First-principles data

CaPd6Bi [Amm2, No. 38] by DFT (r2SCAN) → enthalpy of formation -0.41 eV per atom
HfPtSSe3 [Cm, No. 8] by M06 → computed band-gap energy 2.06 eV
Ru3PtNi2 [P3m1, No. 156] by SevenNet-l3i5 (machine-learned potential) → lowest optical-branch frequency at the BZ center (negative for an imaginary mode) 44.79 cm-1
CaFeSb2 [P4/nmm, No. 129], pressure: 2 GPa by DFT (PBEsol) → cell volume per atom 21.9 A^3/atom
Li7NbO6 [R3, No. 146], (11-20) biaxial strain, ε = +1% by DFT-LDA (remark: doubtful: the differences between the cells may be largely numerical noise or rounding) → hole conductivity effective mass (directional harmonic mean) 1.183 m₀
K2CuAuCl6 [I4/mmm, No. 139], (001) biaxial strain, ε = +1.5% by hybrid DFT (HSE06) → lattice strain perpendicular to the (001) planes -0.588 %
Fe5Pt4Pd [Pmmm, No. 47], pressure: 8 GPa by DFT (PBEsol) → cell volume per atom 12.9 A^3/atom
FeIr2 [P2_1/m, No. 11] by DFT (PBEsol) → unit-cell edge length a 3.698 Å, unit cell dimension b 3.779 Å, lattice constant c 5.932 Å, density ρ 18.56 g/cm3, mean NN distance 2.620 Å, β (conventional cell) 108.1 deg